First-principles data

Crystal  Symmetry  System  Functional  Result
PbGe  F-43m, no. 216  -  DFT (PBE)  volume 33.4 Å³/atom
Sn3SiC4  P-43m, no. 215  +1% biaxial strain in the (001) plane  MS2  hole conductivity effective mass (directional harmonic mean) 0.501 m0